ωB97M-V//ωB97X-D3(BJ) predicts that gaseous Ir(NH2)2F4 (remark: the doublet is spin-contaminated, so the true gap may be twice this; strong spin-orbit coupling is left out) has an energy of the S = 1/2 state relative to the S = 3/2 state of 33.3 kJ/mol.